r2SCAN on r2SCAN+rVV10 geometries run on hydroxylated bixbyite Y2O3(111) surface with 3.1 bridging OH groups per nm², surface Y atom (bonded to 6 O, and to Cl of the adsorbate; 1.4 Å below the adsorbate-free surface's top heavy atom) beside the adsorbed product of the step O-H* + TiCl4 → O-TiCl3* + HCl, at a coverage of 0.52/nm² (remark: the product may have lower forms) finished: Bader charge of Y (ground state) = 2.22 e, Bader charge of Y (with the core hole, counting its charge) = 2.52 e